Calculated properties

crystal & case & method & remark & result \\
\hline
gaseous (CH3)2SiOSi(CH3)2OCH3 & - & ωB97M-V//ωB97X-D3(BJ) & not checked against measurements & adiabatic IP (cation undergoes rearrangement) 4.64 eV \\
gaseous 2-C4F6 & name: hexafluoro-2-butyne & r2SCAN-D4//ωB97X-D3(BJ) & - & adiabatic ionization energy (AIE) 11.78 eV \\
gaseous CF2CCH & - & ωB97M-V//ωB97X-D3(BJ) & not checked against measurements & adiabatic ionization energy (AIE) 8.14 eV \\
gaseous TaCl4(NHtBu) & name: (tert-butylamido)tetrachlorotantalum & B2GP-PLYP-D3(BJ)//ωB97X-D3(BJ) & not checked against measurements; the ion is at best metastable & adiabatic ionization energy (AIE) 8.67 eV \\
gaseous CHF2CF2CH2 & - & ωB97M-V//ωB97X-D3(BJ) & not checked against measurements & adiabatic IP (cation undergoes rearrangement) 7.84 eV \\
gaseous GeCl2(OiPr) & name: dichloro(isopropoxo)germanium & ωB97M-V//ωB97X-D3(BJ) & not checked against measurements; the ion is at best metastable & adiabatic ionization energy (AIE) 7.83 eV \\
gaseous SiH(AsH3) & name: (arsine)hydridosilicon & ωB97M-V//ωB97X-D3(BJ) & not checked against measurements & adiabatic ionization energy (AIE) 6.70 eV \\
gaseous PH3 & name: phosphine & ωB97M-V//ωB97X-D3(BJ) & not checked against measurements & adiabatic ionization energy (AIE) 9.85 eV \\
gaseous AlMe2Cl & name: chlorodimethylaluminium (DMAC) & r2SCAN-D4//ωB97X-D3(BJ) & - & adiabatic ionization energy (AIE) 9.24 eV \\
gaseous AlF2(NH2) & name: amidodifluoroaluminium & ωB97M-V//ωB97X-D3(BJ) & not checked against measurements & adiabatic ionization energy (AIE) 10.21 eV; electron affinity E(optimized neutral) − E(optimized anion) 0.20 eV; anion vertical detachment energy 1.18 eV \\
gaseous B(CF3)Cl & name: chloro(trifluoromethyl)boron & ωB97M-V//ωB97X-D3(BJ) & not checked against measurements & adiabatic ionization energy (AIE) 8.04 eV \\
gaseous Mn(CO) & name: carbonylmanganese & PBE0-D3(BJ)//ωB97X-D3(BJ) & - & adiabatic ionization energy (AIE) 6.60 eV \\
gaseous NBr & name: nitrogen monobromide & ωB97M-V//ωB97X-D3(BJ) & not checked against measurements & adiabatic ionization energy (AIE) 10.47 eV; electron affinity at the fixed neutral geometry 0.74 eV; adiabatic electron affinity (optimised anion fragmented but still loosely held together) 1.25 eV \\
gaseous Ti(SiMe3)Cl2 & name: dichloro(trimethylsilyl)titanium & ωB97M-V//ωB97X-D3(BJ) & not checked against measurements; a ground state's spin is unsure & adiabatic IP (cation undergoes rearrangement) 6.55 eV \\
gaseous La(NH2) & name: amidolanthanum & B2GP-PLYP-D3(BJ)//ωB97X-D3(BJ) & not checked against measurements & adiabatic ionization energy (AIE) 5.35 eV \\
gaseous Co(NMe2)2 & name: bis(dimethylamido)cobalt & PBE0-D3(BJ)//ωB97X-D3(BJ) & not checked against measurements; a ground state's spin is unsure & adiabatic ionization energy (AIE) 6.62 eV \\
gaseous SiClBrI2 & name: bromochlorodiiodosilane & ωB97M-V//ωB97X-D3(BJ) & not checked against measurements & adiabatic IP (cation undergoes rearrangement) 9.39 eV; electron affinity at the fixed neutral geometry 0.36 eV; electron affinity E(optimized neutral) − E(optimized anion) 1.59 eV; anion vertical detachment energy 2.77 eV \\
gaseous S2 & name: disulfur & ωB97M-V//ωB97X-D3(BJ) & - & adiabatic ionization energy (AIE) 9.33 eV; electron affinity E(optimized neutral) − E(optimized anion) 1.67 eV \\
gaseous GeCl2I2 & name: dichlorodiiodogermane & CCSD(T)//ωB97X-D3(BJ) & not checked against measurements & adiabatic ionization energy (AIE) 9.60 eV; electron affinity E(optimized neutral) − E(optimized anion) 2.35 eV \\
gaseous BHI2 & name: diiodoborane & CCSD(T)//ωB97X-D3(BJ) & not checked against measurements & adiabatic IP (cation undergoes rearrangement) 9.46 eV; electron affinity at the fixed neutral geometry 0.64 eV; electron affinity E(optimized neutral) − E(optimized anion) 1.00 eV; anion vertical detachment energy 1.67 eV \\
gaseous Ir(CO)(PF3) & name: carbonyl(trifluorophosphine)iridium & PBE0-D3(BJ)//ωB97X-D3(BJ) & not checked against measurements; includes a large, rough spin-orbit shift & adiabatic ionization energy (AIE) 8.07 eV; electron affinity at the fixed neutral geometry 1.27 eV \\
gaseous ZrClBr2 & name: dibromochlorozirconium & ωB97M-V//ωB97X-D3(BJ) & not checked against measurements & adiabatic ionization energy (AIE) 7.79 eV; electron affinity at the fixed neutral geometry 1.37 eV \\
gaseous TiO & name: titanium monoxide & CCSD(T)//ωB97X-D3(BJ) & - & adiabatic ionization energy (AIE) 6.85 eV \\
gaseous CHFBrI & name: bromofluoroiodomethane & ωB97M-V//ωB97X-D3(BJ) & not checked against measurements & adiabatic IP (cation undergoes rearrangement) 9.68 eV; electron affinity at the fixed neutral geometry -0.02 eV; adiabatic electron affinity (optimised anion fragmented but still loosely held together) 1.31 eV \\
gaseous GeS2 & name: germanium disulfide & B2GP-PLYP-D3(BJ)//ωB97X-D3(BJ) & not checked against measurements & adiabatic ionization energy (AIE) 9.97 eV; electron affinity at the fixed neutral geometry 0.61 eV; electron affinity E(optimized neutral) − E(optimized anion) 1.94 eV; anion vertical detachment energy 2.76 eV \\
gaseous Ti(MeCp)Br2 & name: dibromo(methylcyclopentadienyl)titanium & ωB97M-V//ωB97X-D3(BJ) & not checked against measurements & adiabatic ionization energy (AIE) 7.71 eV \\
gaseous MnI(CO)3 & name: tricarbonyliodomanganese & r2SCAN-D4//ωB97X-D3(BJ) & not checked against measurements; a ground state's spin is unsure & adiabatic ionization energy (AIE) 8.25 eV; electron affinity E(optimized neutral) − E(optimized anion) 2.42 eV \\
gaseous WBr3 & name: tungsten tribromide & ωB97M-V//ωB97X-D3(BJ) & not checked against measurements; a ground state's spin is unsure & adiabatic ionization energy (AIE) 8.10 eV \\
gaseous [CuH]2 & name: copper monohydride dimer & B2GP-PLYP-D3(BJ)//ωB97X-D3(BJ) & not checked against measurements & adiabatic IP (cation undergoes rearrangement) 7.84 eV; electron affinity at the fixed neutral geometry 1.32 eV; electron affinity E(optimized neutral) − E(optimized anion) 1.37 eV; anion vertical detachment energy 1.47 eV \\
gaseous SiCl(NHMe2) & name: chloro(dimethylamine)silicon & ωB97M-V//ωB97X-D3(BJ) & not checked against measurements & adiabatic ionization energy (AIE) 5.75 eV \\
gaseous Fe(CO)2(NMe3) & name: dicarbonyl(trimethylamine)iron & ωB97M-V//ωB97X-D3(BJ) & not checked against measurements; spin-contaminated; a ground state's spin is unsure & adiabatic ionization energy (AIE) 5.50 eV \\
gaseous RhO3 & name: rhodium trioxide & r2SCAN-D4//ωB97X-D3(BJ) & not checked against measurements; a ground state's spin is unsure & adiabatic ionization energy (AIE) 11.20 eV \\